Calculated properties

Task: estimate the HSE06 hybrid DFT result for ScIn2GaN4 (Cm) (-0.5% biaxial strain in the (001) plane).
Answer: calculated direct band gap 2.103 eV